First-principles data

Formula  Symmetry  Case  Method  Remark  Ge–Ga stretching force constant for the 4 nearest Ga neighbors [eV/Å²]
zinc-blende gallium(III) antimonide  F-43m  germanium replacing antimony, q = -1  GGA-PBEsol  the host's gap nearly or wholly closes in this functional  6.0